Hf2TaV3C4 (P-3m1, no. 164) by optB88-vdW+SOC => magnetic moment 0.20 μB/atom
Co3Pt4Cu5 (P3m1), +1.5% uniaxial strain along [11-20] by DFT-r2SCAN => magnetic moment 0.51 μB/atom
Mn13CoIr2 (P4/mmm, no. 123) by DFT-PBEsol (remark: doubtful) => magnetic moment 0.16 μB/atom
Fe7Co (Pmmm, no. 47), using the Fe7Pt cell parameters by DFT-HSE06 => magnetic moment 2.71 μB/atom
AgCrP2S6 (silver chromium thiophosphate) (P2/c, no. 13), uniaxial strain ε = +2.4% along [001] by DFT-HSE06 (remark: not the ground state) => magnetic moment 0.30 μB/atom
Sc4NiIn3 (P4/mmm), spins alternating (110) planes by DFT-r2SCAN => magnetic moment 0.00 μB/atom
Ta2VFe3 (R-3m, no. 166), +4.5% (0001) biaxial strain by DFT-r2SCAN (remark: doubtful) => magnetic moment 0.98 μB/atom
Tl2MnAlF7 (Imma, no. 74) by PBE+U => magnetic moment 0.00 μB/atom